Calculated properties

Formula; Symmetry; Theory; Remark; Total magnetic moment per atom [μ_B/atom]
FeThI5Br; Cc, #9; r2SCAN+U; the magnetic order is undecided; 0.50
SmBi3; P63/mmc, #194; r2SCAN+rVV10; 4f moments left out; 0.00
CsLaIrO6; F-43m; PBE; -; 0.00
half-Heusler FeZrTe; -; PBE; -; 0.00
barium monoferrite (BaFe2O4); C2, #5; PBE; -; 0.00
CrBeB; Pnma, #62; r2SCAN; -; 0.00
Na2(BF4)F; P2/c, #13; r2SCAN; -; 0.00
beta-BaZr(PO4)2; -; r2SCAN; -; 0.00
MoClF2; Imma, #74; r2SCAN; -; 0.00
FeGeSb2; I-42d; r2SCAN; -; 0.00
CuCr2Te2SeCl; Ima2, #46; r2SCAN; -; 0.86
Co8Te; I4/mmm, #139; r2SCAN; -; 1.55